{"formula": "Ca2AgSi", "sg": "Amm2", "case": "(010) surface, 5.9 Å film", "xc": "LDA", "remark": "doubtful: it includes the strain energy of another functional's geometry", "surface formation energy [J m-2]": 0.83}
{"formula": "HfTiS2Se2", "sg": "Pm, no. 6", "xc": "PBE+D3(BJ)", "calculated band gap [eV]": 0.00}
{"formula": "Cd4Zn2TeS5", "sg": "C2, no. 5", "xc": "HSE06@PBE", "calculated band gap [eV]": 1.92}
{"formula": "CaBr2", "case": "(001)-oriented slab, t ≈ 11 Å, outermost Ca atoms replaced with Sr", "xc": "LDA", "electron affinity [eV]": 2.31}
{"formula": "MnTiAsSb(11-20) surface", "sg": "P3m1, no. 156", "case": "7.5 Å thick film", "xc": "PBEsol", "total magnetic moment per atom [μB per atom]": 0.99}
{"formula": "face-centered cubic Pb", "xc": "r2SCAN", "remark": "doubtful", "electronic density of states near the Fermi level (within about 0.4 eV) [states/eV per atom]": 0.550}
{"formula": "MgZnSnSiO6", "sg": "R3, no. 146", "xc": "PBEsol", "conduction-band effective mass [m0]": 0.29}
{"formula": "CdHgS2", "sg": "Pmn21", "xc": "revTPSS", "remark": "doubtful: it includes the strain energy of another functional's geometry", "formation energy from the elements [eV per atom]": -0.32}
{"formula": "B3 AlP", "xc": "LDA", "reciprocal of the direction-averaged inverse hole effective mass [m0]": 0.337, "Voigt–Reuss–Hill shear modulus [GPa]": 49.37, "modulus of elasticity (Hill average) [GPa]": 124.9, "elastic stiffness constant C11 [GPa]": 133.4, "elastic stiffness constant C12 [GPa]": 66.42, "elastic stiffness constant C44 [GPa]": 64.03}
{"formula": "Ga6Te3SeS2", "case": "2D slab", "xc": "HSE06@PBE", "remark": "doubtful", "electron affinity [eV]": 3.97}
{"formula": "WRuO4", "case": "(010)-oriented slab, thickness ≈ 14 Å, indexed as {110} in the underlying tetragonal cell, S substituted for the outermost O", "xc": "PBE", "electronic density of states near the Fermi level (within about 0.2 eV) [states/eV per atom]": 0.483}
{"formula": "Hf3Zr3SiC2N3", "sg": "Cm", "xc": "PET-OMAD-S (machine-learned potential)", "min. optical phonon freq. at Γ (imag. as negative) [cm-1]": 103.6}